r2SCAN+rVV10 predicts that CO/graphene (one molecule, free-standing sheet, one C6 ring missing, 6 rim C replaced by N) (at the maximum of the minimum-energy path through the sheet) (remark: within the noise) has an imaginary frequency along the reaction coordinate with the sheet fixed of 81 1/cm.
r2SCAN+rVV10 gives one Ne atom on free-standing monolayer 1H-WS2 with two S vacancies, one in each face and as close as they can be (at the transition state for passing through) (remark: bonds of the sheet break open; new bonds form within the sheet; within the noise) an imaginary frequency along the reaction coordinate with the sheet fixed of 52 1/cm.